When CaLaY4 in C2/m is calculated with r2SCAN, the electric field gradient Vzz at Ca is 0.16 ×10²¹ V/m², the electric field gradient asymmetry η at the calcium nucleus is 0.93, the magnitude of CQ(Ca) is 0.159 MHz, the highest Ca NQR frequency is 0.031 MHz, the electric field gradient Vzz at La is -1.78 ×10²¹ V/m² and the electric field gradient asymmetry η at the lanthanum nucleus is 0.61.